Calculated properties

| crystal | space group | system | method | remark | result |
|---|---|---|---|---|---|
| ZnCd2PbSe4 | No. 8 | - | HISS | - | calculated widest gap near the Fermi level 1.204 eV; calculated gap between filled and empty levels 1.204 eV |
| AgLaSrSe3 | No. 12 | - | hybrid DFT (HSE06) | - | calculated widest gap near the Fermi level 1.637 eV; calculated gap between filled and empty levels 1.637 eV |
| PdNa2S2 | No. 36 | Cd incorporated on the Na sublattice (7-fold site), 1 out of 12 | hybrid DFT (HSE06) | - | calculated widest gap near the Fermi level 1.764 eV; calculated gap between filled and empty levels 0.000 eV |
| KTeOF3 | No. 4 | - | hybrid DFT (HSE06) | - | calculated widest gap near the Fermi level 5.982 eV; calculated gap between filled and empty levels 5.982 eV |
| PbHfSr2O6 | No. 14 | - | hybrid DFT (HSE06) | - | calculated widest gap near the Fermi level 4.002 eV; calculated gap between filled and empty levels 4.002 eV |
| copper(I) tetracyanoborate | No. 215 | - | HSEsol | - | calculated widest gap near the Fermi level 4.881 eV; calculated gap between filled and empty levels 4.881 eV |
| BaSi4O9 | No. 188 | Ni incorporated on the Si sublattice (6-fold site), 1 out of 8 | hybrid DFT (HSE06) | - | calculated widest gap near the Fermi level 3.211 eV; calculated gap between filled and empty levels 3.129 eV |
| Ca4Bi2O | I4/mmm | neutral Ca vacancy (14-fold site), 35-atom cell | hybrid DFT (HSE06) | - | calculated widest gap near the Fermi level 1.340 eV; calculated gap between filled and empty levels 0.000 eV |
| AuRbCsP | No. 11 | neutral P vacancy, 32 atoms/cell | hybrid DFT (HSE06) | doubtful: the moment doesn't fit the electron count, so bands are partly filled on this k-mesh | calculated widest gap near the Fermi level 1.017 eV; calculated gap between filled and empty levels 0.000 eV; net spin moment of the cell 0.750 μB; largest spin moment on one atom 0.033 μB |
| MgZn3S2Te2 | Pm | neutral Zn vacancy (site 2 of 3), 32-atom cell | DFT (PBEsol) | - | calculated widest gap near the Fermi level 1.092 eV; calculated gap between filled and empty levels 0.000 eV |
| ZnCdTe2 | No. 8 | Hg incorporated on the Cd sublattice (site 3 of 4), x_Hg = 25% | DFT (PBEsol) | - | calculated widest gap near the Fermi level 0.617 eV; calculated gap between filled and empty levels 0.617 eV |
| MnFrF3 | No. 221 | neutral F vacancy, 30 atoms/cell | r²SCAN0 | - | calculated widest gap near the Fermi level 3.518 eV; calculated gap between filled and empty levels 2.056 eV; net spin moment of the cell 1 μB; largest spin moment on one atom 4.519 μB |